We ran DFT (PBEsol) on In diffusion within the Σ5 symmetric tilt grain boundary with (310) boundary plane and [001] tilt axis in fcc Cu (remark: the same calculation in r2SCAN missed its lab check) and found that its substitutional In energy relative to the most stable In site there is 0.00 eV, its relative energy of the substitutional In–vacancy pair on Cu sites, referenced to the most stable In state there is 0.40 eV and its In interstitial(cy) energy relative to the In ground-state configuration there is 0.26 eV.